Calculated properties

| Compound | System | Method | Remark | Adsorbate binding energy Eb (more negative = stronger binding) [eV] |
|---|---|---|---|---|
| InMe3 adsorbed on α-quartz SiO2(0001) with 9.7 geminal silanols per nm² | associative (non-dissociative) adsorption at 0.70 nm⁻² | RPBE-D3//r²SCAN+rVV10 | the same calculation in r2SCAN+rVV10 missed its lab check | -0.47 |